NiAg8In5 (Amm2), at a pressure of 20 GPa by DFT-r2SCAN → longest Ni–X distance (X = first-shell neighbor) 2.940 Å, relative volume variation -14.00 %
SrAg4Ge3 (P4/mmm) by DFT-r2SCAN → atomic volume 20.7 A^3/atom